gaseous SnH3(SiMe3), name: trihydrido(trimethylsilyl)tin; r2SCAN-D4//ωB97X-D3(BJ) (remark: not checked against measurements); ionization energy without geometry relaxation: 8.88 eV; adiabatic ionization energy: 8.01 eV
gas-phase dissociative electron attachment e⁻ + Al(Me-amd) → Al⁻ + Me-amd, Me-amd: N,N'-dimethylacetamidinato; CCSD(T)//ωB97X-D3(BJ) (remark: not checked against measurements); reaction threshold energy from thermochemistry at 0 K: 3.98 eV